Calculated properties

[r2SCAN+rVV10] free-standing fluorite (Fm-3m) CeO₂(100) slab with 6 cation layers, 29 Å² surface cell, 1 × (one O swapped for 2 Cl) on each of the top and bottom faces (remark: not checked against measurements; the k-mesh can miss a band edge): electron affinity E_vac − EC (bulk EC, avg. of both faces) = 6.84 eV
[PBEsol] Cl transport along the Σ9 (114) symmetric [1-10]-tilt grain boundary in face-centered cubic Rh (remark: the same calculation in r2SCAN missed its lab check): segregation energy from the Rh lattice interior, most stable bulk site as reference (negative = stable segregation) = -0.82 eV
[binary-encounter-Bethe (BEB) theory on G0W0 levels//ωB97X-D3(BJ)] gaseous SiFClI, name: chlorofluoroiodosilyl radical (remark: not checked against measurements): peak position of the electron-impact ionization cross section = 66 eV
[optB88-vdW//rev-vdW-DF2] Cu(hfac)2 adsorbed on Al/Cu-terminated θ-CuAl2(101), hfac: hexafluoroacetylacetonate (remark: the same calculation in rev-vdW-DF2 missed its lab check; a bond is so stretched that an adsorbate may be little more than its pieces; some starts fell apart, so it may be short-lived): surface binding energy of the adsorbate, Eb (negative if bound) = -4.20 eV, formation energy E_f with respect to solid copper and gaseous H₂O, CH₄, HF and H₂ = 15.74 eV
[HSE06] MgZnO₂ (space group #26), Mo atom occupying a Mg lattice site (Mo_Mg), alloy with an ordered atomic arrangement (remark: a less sure level; less sure for a partly filled d or f shell; the host's gap may be too narrow): transition level (+4/+3) above Ev = 0.60 eV, transition level (+4/+3) below Ec = 3.27 eV, triple donor level (+3/+2) above Ev = 1.23 eV, triple donor level (+3/+2) below Ec = 2.63 eV
[r2SCAN+rVV10//rev-vdW-DF2] reaction Cu(hfac)2(g) + 21/8 O2(g) → Cu(s) + 5/2 CF4(g) + 7/4 CO2(g) + 23/4 CO(g) + 2 HF(g), hfac: hexafluoroacetylacetonate (remark: this method missed its lab check, putting depositions too far uphill): electronic contribution to the reaction energy = -6.92 eV, reaction free energy at 200 °C with each gas at 1 bar = -13.67 eV, reaction free energy at 300 °C with each gas at 1 bar = -14.95 eV, reaction free energy at 400 °C with each gas at 1 bar = -16.23 eV
[rev-vdW-DF2] SiO₂(101) (α-cristobalite, 4.9 single silanols/nm²), band of the Si-O stretch of OH bonded to Si (mixed with the motion of the slab's own bonds; the higher in wavenumber of 2 such; 2 modes per cell) at the reacting site before the step O-HfCl3* + MeNH2 → O-HfCl2(NHMe)* + HCl (earlier: HfCl4 binds at O-H and loses Cl as HCl), slab model with a cell area of 1.6 nm²: bond length averaged over the stretching bonds = 1.629 Å
[DD-PBE0 on HSE06 geometries] silicon-I, Bi–Si defect pair (Bi_Si–Siᵢ), 0 charge state, S = 1/2, symmetry close to Cs: total net spin on bismuth atoms = 0.35 electrons, total net spin on silicon atoms = 0.65 electrons
[HSE06 on r2SCAN geometries] amorphous indium gallium zinc oxide with an atomic ratio of In:Ga:Zn = 2:1:2, O atom (bonded to 3 In and 1 Zn; 3.77 Å from the defect) at interstitial H (charge +1; as a hydroxyl; nearest metals Zn at 2.5 Å, Zn at 2.6 Å, In at 2.8 Å, In at 2.8 Å and In at 3.2 Å) (remark: such values missed their lab check; a learned potential made the glass; includes a lasting rearrangement of the glass): C_Q (e²qQ/h) of ¹⁷O = -2.98 MHz
[HSE06 ΔSCF on r2SCAN geometries] amorphous In-Zn oxide (In:Zn = 1:1), Zn atom (with a share of the trapped electrons; neighbours O at 1.87, 1.94 and 2.05 Å; nearest metal In at 2.71 Å; 2.23 Å from the defect) at an O vacancy (charge 0; the missing O was bonded to 1 In and 3 Zn; nearest metals In at 1.5 Å, Zn at 1.9 Å, Zn at 2.2 Å, Zn at 2.9 Å and Zn at 3.3 Å) (remark: not checked against measurements; a learned potential made the glass): Zn 2p core-level binding energy shift relative to the Zn average in the defect-free film = -0.07 eV
[transition-state theory on r2SCAN+rVV10] single Mo adatom on Al(111) with 0.25 ML Ga substituted into the top layer (remark: not checked against measurements; the adatom is metastable, as it's lower once it enters or rearranges the surface; functionals disagree on its spin; the added element's arrangement is assumed; the prefactor is assumed, and may be tenfold off; only a scale, as the barrier is under 3 kT): adatom-surface atom exchange rate per path at 25 °C = 2.8e+11 s⁻¹, adatom-surface atom exchange rate per path at 100 °C = 4.8e+11 s⁻¹, adatom-surface atom exchange rate per path at 250 °C = 9e+11 s⁻¹, adatom-surface atom exchange rate per path at 400 °C = 1.3e+12 s⁻¹
[RPBE//rev-vdW-DF2] the reaction cyclo[C(CH3)(SiI)CHCHCHCH]* → cyclo[C(CH3)(Si)CHCHCHCH]* + I* on Si-terminated ZrSi2(021) (axes c < a < b) (remark: the top lies below the separated reactants or products): forward activation barrier from the adsorbed reactant = -0.04 eV
[PW6B95-D3(BJ)//ωB97X-D3(BJ)] the gas-phase ligand exchange SiH2ClCH2CH3 + Zn(C2H5)2 → SiH2(CH2CH3)2 + Zn(C2H5)Cl (remark: not checked against measurements): H(products) − H(reactants) at 298 K = -68.8 kJ/mol
[r2SCAN with half a core hole] low-density amorphous InGaZnO₄ (5.53 g/cm³), O atom (neighbours Zn at 1.96 Å (which has 4 O), Zn at 2.09 Å (4 O), In at 2.11 Å (5 O), In at 2.30 Å (5 O)), sample 7, generated by quenching, no defect introduced, smeared by 1 eV, energy axis anchored to the peak position measured for ZnO (remark: not checked against measurements; a learned potential made the glass): O K-edge XAS peak cross-section (1st of 2 peaks) = 1.10 Mb, σ_peak (O K-edge, 2nd of 2 peaks) = 1.21 Mb
[r2SCAN on HSE06 geometries] hexagonal boron nitride, C–vacancy defect pair (C_B–Va_N), at the measured lattice, charge +1, spin 1/2, about C2v symmetry, nucleus: B with 3 N at 1.42 to 1.44 Å, 4.59 Å from the atom with the most spin: nuclear quadrupole coupling constant of ¹¹B = 3.93 MHz, net unpaired spin inside the atomic Voronoi polyhedron = 0.001 electrons
[HSE06 ΔSCF] HfO₂/SiO₂ gate stack on Si₀.₇₅Ge₀.₂₅(001) biaxially strained to Si, Si atom (bonded to 1 O at 1.65 Å, 1 Br at 2.25 Å, 1 Si at 2.31 Å and 1 Ge at 2.32 Å; bonded to the added Br; 0.8 Å into the Si0.75Ge0.25 from the Si0.75Ge0.25/SiO2 interface at the channel's upper face) at a Si dangling bond (backed by one Ge, one O and one Si) with added Br (charge 0; 0.2 Å into the Si0.75Ge0.25 from the Si0.75Ge0.25/SiO2 interface at the channel's upper face) in a stack (remark: atoms' shifts narrowly missed their lab check; one small model of the interface; the alloy is an ordered stand-in; the frozen core made Si's shifts 12% too large in test molecules): Si 2p CLS vs. the mean BE in the defect-free Si₀.₇₅Ge₀.₂₅ interior = 1.59 eV